- a-HfO2 with an OH site density of 6.7 sites/nm², reaction Si3H8 → SiH(SiH3)2* + H*, 1.19 nm² cell, gas at 10 Pa: transition-state theory on r2SCAN+rVV10 (remark: this method missed its lab check on sticking probabilities; one patch of a glass that a learned potential made; with estimated vibrations) log10 of the prefactor of the reaction from the adsorbed state in s⁻¹ (250 °C) 11.0, log10 of the rate constant of the reaction from the adsorbed state in s⁻¹ (250 °C) 1.5
- clean W(110) surface, Mo(C6H6)2 adsorbed on a full inhibitor layer of aniline (bound by aniline → C6H6N* + ½ H2; 2.7 per nm²), less one molecule per cell,, 1.48 nm² cell: transition-state theory on optB88-vdW//r2SCAN+rVV10 (remark: not checked against measurements; a structure isn't fully relaxed; with estimated vibrations) Arrhenius activation energy of molecular desorption (250 °C) 1.10 eV, log10 of the rate constant of molecular desorption in s⁻¹ (150 °C) 4.5, log10 of the rate constant of molecular desorption in s⁻¹ (250 °C) 7.0, log10 of the rate constant of molecular desorption in s⁻¹ (350 °C) 8.7
- amorphous SiO2 with 4.1 OH per nm², HfCl4 adsorbed on a full inhibitor layer of octylphosphonic acid (bound by OctPO3H2 + OH* → PC8H18O3* + H2O; 4.1 per nm²), 1.45 nm² cell: transition-state theory on rev-vdW-DF2//r2SCAN+rVV10 (remark: not checked against measurements; one patch of a glass that a learned potential made; the slab has a lower form; with estimated vibrations) log10 of the rate constant of molecular desorption in s⁻¹ (150 °C) 12.7
- clean (100) surface of TiN, reaction Mo(cht)(CO)3 → Mo(cht)(CO)2* + CO* (Mo(cht)(CO)3 = tricarbonyl(cycloheptatriene)molybdenum) at a full inhibitor layer of acetylacetone (enol) (bound by Hacac → C5H7O2* + ½ H2; 3.4 per nm²), 1.78 nm² cell, gas at 10 Pa: transition-state theory on optB88-vdW//r2SCAN+rVV10 (remark: not checked against measurements; from a constrained structure, not a true saddle; with estimated vibrations) log10 of the reaction probability per collision (250 °C) -42.7
- bare Ru(0001), reaction [C6H5O]* + Hf(NMe2)4 → NMe2* + [C6H5O]Hf(NMe2)3* (Hf(NMe2)4 = tetrakis(dimethylamido)hafnium) at a full inhibitor layer of phenol (bound by phenol → C6H5O* + ½ H2; 2.5 per nm²), 1.57 nm² cell, gas at 10 Pa: transition-state theory on rev-vdW-DF2//r2SCAN+rVV10 (remark: not checked against measurements; an unconfirmed saddle; the product can fall back, so it assumes a further step that takes 1 s; with estimated vibrations) log10 of the net rate per site in s⁻¹, ignoring competing reactions (150 °C) -16.5, log10 of the net rate per site in s⁻¹, ignoring competing reactions (250 °C) -16.5, log10 of the net rate per site in s⁻¹, ignoring competing reactions (350 °C) -17.1